Calculated properties

formula; system; functional; remark; result
amorphous indium-gallium oxide (1:2 In:Ga); "Ga atom (bonded to 4 O; 3.84 Å from the defect) at an O vacancy holding one H (charge -1; as H on metal; the missing O was bonded to 3 Ga; nearest metals Ga at 1.6 Å, In at 2.2 Å, Ga at 2.3 Å, Ga at 2.9 Å and Ga at 3.4 Å)"; r²SCAN; "such values missed their lab check; a learned potential made the glass; metals trap two of the electrons, and in HSE06 such forms are almost never as stable as charge +1"; "⁷¹Ga C_Q 17.7 MHz; EFG asymmetry parameter η 0.65"
amorphous indium-gallium oxide (1:5 In:Ga); "Ga atom (with a share of the trapped electrons; neighbours O at 1.88, 1.91 and 1.93 Å; nearest metal In at 2.66 Å; 1.38 Å from the defect) at an O vacancy (charge 0; the missing O was bonded to 1 In and 2 Ga; nearest metals Ga at 1.4 Å, In at 2.0 Å, Ga at 2.7 Å, Ga at 2.9 Å and Ga at 3.3 Å)"; LAK on r2SCAN geometries; "such values missed their lab check; a learned potential made the glass"; "⁷¹Ga C_Q -18.3 MHz; EFG asymmetry parameter η 0.51"
amorphous Ga-Zn oxide (Ga:Zn = 2:1); "Ga atom (bonded to 5 O; 4.00 Å from the defect) at interstitial H (charge -1; as a hydroxyl; nearest metals Ga at 2.4 Å, Zn at 2.7 Å, Ga at 2.7 Å, Ga at 3.0 Å and Zn at 3.1 Å)"; LAK on r2SCAN geometries; "such values missed their lab check; a learned potential made the glass; metals trap two of the electrons"; ⁷¹Ga C_Q 29.1 MHz
amorphous Ga2O3 (a-Ga2O3); "Ga atom (bonded to 5 O; 3.74 Å from the defect) at an O vacancy (charge +2; the missing O was bonded to 4 Ga; nearest metals Ga at 2.1 Å, Ga at 2.2 Å, Ga at 2.3 Å, Ga at 2.5 Å and Ga at 3.4 Å)"; HSE06 on r2SCAN geometries; "such values missed their lab check; a learned potential made the glass"; ⁷¹Ga C_Q 16.7 MHz
amorphous gallium-zinc oxide (5:1 Ga:Zn); "Ga atom (bonded to 4 O; 3.41 Å from the defect) at an O vacancy holding one H (charge -1; as H on metal; the missing O was bonded to 3 Ga; nearest metals Ga at 1.6 Å, Ga at 2.1 Å, Ga at 2.2 Å, Zn at 3.2 Å and Ga at 3.6 Å)"; HSE06 on r2SCAN geometries; "such values missed their lab check; a learned potential made the glass; metals trap two of the electrons"; ⁷¹Ga C_Q -22.7 MHz
amorphous In-Ga-Zn oxide (In:Ga:Zn = 2:3:1); Ga atom (bonded to 4 O at 1.81 to 1.86 Å), defect-free, quenched sample 6; HSE06 on r2SCAN geometries; "such values missed their lab check; a learned potential made the glass"; ⁷¹Ga C_Q -11.5 MHz
non-crystalline In–Ga–Zn oxide with [In]:[Ga]:[Zn] = 1:4:1; "Ga atom (bonded to 4 O; 2.76 Å from the defect) at an O vacancy (charge +2; the missing O was bonded to 2 Ga and 1 Zn; nearest metals Ga at 2.1 Å, Ga at 2.4 Å, Ga at 2.8 Å, Ga at 3.0 Å and Zn at 3.2 Å)"; HSE06 on r2SCAN geometries; "such values missed their lab check; a learned potential made the glass"; ⁷¹Ga C_Q 14.3 MHz
amorphous indium-gallium oxide (1:1 In:Ga); "Ga atom (bonded to 5 O; 3.10 Å from the defect) at interstitial H (charge -1; as a hydroxyl; nearest metals Ga at 2.4 Å, In at 2.7 Å, In at 2.8 Å, Ga at 3.0 Å and Ga at 3.1 Å)"; LAK on r2SCAN geometries; "such values missed their lab check; a learned potential made the glass; it may ionize in a larger cell; metals trap two of the electrons, and in HSE06 such forms are almost never as stable as charge +1"; ⁷¹Ga C_Q 21.0 MHz
non-crystalline In–Ga–Zn oxide with [In]:[Ga]:[Zn] = 1:2:1; "Ga atom (bonded to 4 O; 1.93 Å from the defect) at an O vacancy (charge +2; the missing O was bonded to 1 In, 1 Ga and 1 Zn; nearest metals Ga at 1.9 Å, Zn at 2.1 Å, In at 3.0 Å, In at 3.1 Å and In at 3.4 Å)"; r²SCAN; "such values missed their lab check; a learned potential made the glass; the structure isn't a minimum in HSE06; includes a lasting rearrangement of the glass"; "⁷¹Ga C_Q -19.0 MHz; EFG asymmetry parameter η 0.81"